Formula & Space group & Case & Theory & Remark & Lowest optical phonon frequency at Γ (imaginary shown as negative) [cm-1] \\
\hline
Ag$_3$RbBrICl$_2$ & P4/mmm, No. 123 & - & PET-OMat-S (machine-learned potential) & - & -80.67 \\
CuAu-type In$_{0.5}$Ga$_{0.5}$As & - & -0.8% equibiaxial strain in (001) & CHGNet 0.3.0 (machine-learned potential) & - & 53.01 \\
AlYO$_3$ & Cm, No. 8 & - & MACE-MPA-0 (machine-learned potential) & - & 78.13 \\
CoRuMo$_2$ & P4/mmm, No. 123 & - & MACE-MPA-0 (machine-learned potential) & - & 106.1 \\
MoSSe & P$\bar{3}$m1, No. 164 & -1.5% equibiaxial strain in (0001) & GFN1-xTB (tight binding) & doubtful: it relaxed to a cell whose proportions differ from the given one's by over 8% & 19.33 \\
NbYZn$_2$O$_6$ & Cc, No. 9 & - & MACE-MPA-0 (machine-learned potential) & - & 65.87 \\
NbCrS$_4$ & P$\bar{6}$m2, No. 187 & under 8 GPa pressure & DFT-LDA & doubtful & 50.85 \\
Al$_4$AgNi$_2$Rh & P4/mmm, No. 123 & - & PET-OMat-S (machine-learned potential) & - & 92.40 \\